Calculated properties

r²SCAN gives tetragonal Sn₃InSe₄ (space group No. 123) a density of states within about 0.4 eV of the Fermi level of 0.198 states/eV per atom. r²SCAN predicts that rhombohedral SnPt₃Sr₂ (space group No. 166) has a density of states within about 0.4 eV of the Fermi level of 0.427 states/eV per atom.